First-principles data

amorphous SiO$_{2}$ slab with an areal density of 4.1 OH per nm², etch step (*O)SiF3 + HF(g) → *OH + SiF4(g) (HF breaking the last Si-O back bond; once the site has reacted with 2 HF), bonded neighbors of one Si in the initial state: F (1.57 Å), F (1.57 Å), F (1.57 Å), O (1.59 Å), lateral cell area 1.45 nm²; RPBE//r²SCAN+rVV10 (remark: not checked against measurements; one patch of a glass that a learned potential made; one site of one small amorphous model; the surface is metastable, as it has a lower form); binding energy of the reactant on the surface before reaction (negative if bound) -0.42 eV; reaction energy from the separated reactants to the separated products -0.23 eV; best-site net reaction energy including product desorption, relative to the separated reactants -0.26 eV; E(adsorbed products) − E(separated reactants) -0.02 eV
β-Si3N4(0001) with 6.0 NH2 and 6.0 NH per nm², etch step (*N)2(*NH)SiBr + H2O(g) → (*N)2SiBr(OH)···*NH2 (H2O adding across the Si-N back bond (to *NH)), 1.50 nm² cell; r²SCAN+rVV10; vacuum-referenced highest occupied eigenvalue of the slab prior to the step -4.57 eV; E$_{LUMO}$ − E$_{vac}$ of the slab before reaction -0.64 eV; dipole change Δμ per cell along the outward surface normal (TS minus starting surface) -0.02 e Å